First-principles data

When ordered Ge0.5Si0.5O2 (C222_1, no. 20) ((010)-plane biaxial strain: +1.5%) is calculated with PET-OMat-S (machine-learned potential), the cell volume per atom is 15.7 Å³ per atom.